* Sn2ZnO3 (P4/nmm): rev-vdW-DF2 theoretical band-gap energy 0.00 eV
* GeSc2Se2Te2 (I-4m2): mBJ theoretical band-gap energy 0.67 eV
* TiOCl (Pmmn), biaxially strained by +3% in the (001) plane, cell otherwise fixed: DFT (LDA) theoretical band-gap energy 0.00 eV [measured: unstrained TiOCl (Pmmn): band gap 1.8 eV]
* CdZnS2 (P3m1), -3% biaxial strain in the (11-20) plane: GW (G0W0 from LDA) theoretical band-gap energy 2.55 eV